DFT results

Pb incorporated on the Ga sublattice (Pb_{Ga}) (site 4 of 4) in a sheet of ordered GaSe0.75S0.25 (1 in 16) was studied in PBEsol (remark: doubtful), where its work function equals 4.54 eV.

A freestanding sheet of TiOBr [Pmmn, No. 59] (2 layers) was studied in LDA, where its work function equals 5.08 eV.

Within PBEsol, a (0 0 1) slab of GaIn2 [I4/mmm, No. 139] (6.3 Å film) is found to have a work function of 4.17 eV.

The (001) surface of W4Mo3 [I4/mmm] (11.0 Å film) was studied in PBEsol, where its work function equals 4.24 eV.

Within RPBE, the (001) surface of NbPt2 [Immm] (4.2 Å film) is found to have a work function of 5.28 eV.

A (001)-cut slab of NiGe (about 12 Å thick) was studied in r2SCAN, where its work function equals 4.48 eV.

The (001) surface of CoWP [Pnma] (13.4 Å film) was studied in PBEsol, where its work function equals 4.41 eV.

Within r2SCAN, a freestanding sheet of TiBr3 [R-3, No. 148] (2 layers) (remark: doubtful: the run may have ended in a false, metastable or unconverged electronic or spin state) is found to have a work function of 5.23 eV.